{"formula": "MnBiSbTe₄", "sg": "R3m, No. 160", "case": "isolated sheet, 1 monolayer", "xc": "LDA", "magnetic moment per atom [Bohr magnetons per atom]": 0.7}
{"formula": "NiBr₂", "sg": "R-3m, No. 166", "xc": "r2SCAN", "magnetic moment per atom [Bohr magnetons per atom]": 0.7}
{"formula": "CoCrS₂Br₂", "sg": "Pmm2, No. 25", "case": "isolated sheet, 2-layer stack", "xc": "rev-vdW-DF2", "magnetic moment per atom [Bohr magnetons per atom]": 0.5}
{"formula": "tetrataenite (NiFe)", "case": "(110) facet, 5.3 Å thin film", "xc": "PBE", "magnetic moment per atom [Bohr magnetons per atom]": 1.8}
{"formula": "CuSiO₃", "sg": "Pmma, No. 51", "case": "isolated sheet, 1 monolayer", "xc": "PBE+D3(BJ)", "remark": "not the ground state", "magnetic moment per atom [Bohr magnetons per atom]": 0.2}
{"formula": "L12 PtFe3", "sg": "Pm-3m", "case": "(111) surface, 6.5 Å film", "xc": "PBEsol", "magnetic moment per atom [Bohr magnetons per atom]": 2.3}
{"formula": "Fe2Ni", "case": "(10-10) film, about 10 Å thick ({211} on the underlying cubic axes), with Mn for the outermost Fe", "xc": "PW91", "magnetic moment per atom [Bohr magnetons per atom]": 2.3}
{"formula": "TiVO₃", "sg": "R3c, No. 161", "xc": "LDA", "magnetic moment per atom [Bohr magnetons per atom]": 0.3}
{"formula": "KEuAu2Al2", "sg": "Cm", "case": "(010) surface, 9.7 Å film", "xc": "PBE", "magnetic moment per atom [Bohr magnetons per atom]": 1.2}
{"formula": "WMoIrCo₅", "sg": "Amm2, No. 38", "xc": "LDA", "magnetic moment per atom [Bohr magnetons per atom]": 0.0}
{"formula": "Mn₂SbPSe₆", "sg": "R3, No. 146", "xc": "PBEsol", "magnetic moment per atom [Bohr magnetons per atom]": 0.8}
{"formula": "CeLaTe6", "sg": "Amm2", "case": "sheet, 1 layer", "xc": "PBE+D3(BJ)", "magnetic moment per atom [Bohr magnetons per atom]": 0.1}
{"formula": "Fe3Sn", "case": "(0001) film, about 8 Å thick, with Ga for the outermost Sn", "xc": "PBEsol", "magnetic moment per atom [Bohr magnetons per atom]": 1.7}
{"formula": "CrMnAlSb", "sg": "P21", "xc": "PBEsol", "magnetic moment per atom [Bohr magnetons per atom]": 0.8}
{"formula": "L10 NiPt", "sg": "P4/mmm", "xc": "PBE", "magnetic moment per atom [Bohr magnetons per atom]": 0.5, "observed": "NiPt (disordered, Fm-3m): saturation moment per atom = 0.25 μB (disordered, vibrating sample magnetometer)"}
{"formula": "beta-FeB (001)", "case": "9.9 Å thin film", "xc": "PBEsol", "magnetic moment per atom [Bohr magnetons per atom]": 0.8}
{"formula": "Fe2CoNi", "sg": "Pmma", "case": "(100) surface, 5.3 Å film", "xc": "WC", "magnetic moment per atom [Bohr magnetons per atom]": 2.0}
{"formula": "TaVZr2C2N2", "sg": "Pm", "xc": "PBEsol", "magnetic moment per atom [Bohr magnetons per atom]": 0.1}
{"formula": "Ni", "case": "(110) film, about 9 Å thick, with Co for the outermost Ni", "xc": "PBE", "magnetic moment per atom [Bohr magnetons per atom]": 1.0}
{"formula": "EuGaAl2As", "sg": "P3m1", "case": "(11-20) surface, 6.3 Å film", "xc": "PBEsol", "magnetic moment per atom [Bohr magnetons per atom]": 1.4}
{"formula": "fcc Co (001)", "case": "19.4 Å thin film", "xc": "PBEsol", "magnetic moment per atom [Bohr magnetons per atom]": 1.7}
{"formula": "MgCuO₃ (0001)", "sg": "R-3, No. 148", "case": "4.6 Å thin film", "xc": "r2SCAN+D3(BJ)", "magnetic moment per atom [Bohr magnetons per atom]": 0.2}
{"formula": "rutile VO2", "sg": "P42/mnm", "case": "(001) surface, 5.6 Å film", "xc": "AM05", "magnetic moment per atom [Bohr magnetons per atom]": 0.3}
{"formula": "Nb2WVO8", "sg": "Cmm2", "case": "(010) surface, 10.2 Å film", "xc": "HSE06", "remark": "not the ground state", "magnetic moment per atom [Bohr magnetons per atom]": 0.1}